First-principles data

According to DFT (LDA), orthorhombic antipolar Hf0.5Zr0.5O2 (space group No. 61, Pbca) containing uncompensated oxygen vacancies on 1.56% of the O sublattice (polar-phase (111) in-plane lattice, ε_∥ = -2%, this phase in its lowest-energy epitaxial orientation, single quasirandom Hf16Zr16O63 supercell) (remark: not checked against measurements) has a shortest edge length of the pseudo-cubic unit cell of 4.940 angstrom, a b_pc (a_pc ≤ b_pc ≤ c_pc) of 4.970 angstrom and a longest pseudocubic lattice parameter of 5.154 angstrom.